Computed values

## gaseous TMDSO⁺, doublet, cation of: 1,1,3,3-tetramethyldisiloxane
ωB97X-D3(BJ) results
smallest silicon-oxygen bond distance: 1.580 Å
longest Si-O bond: 1.718 Å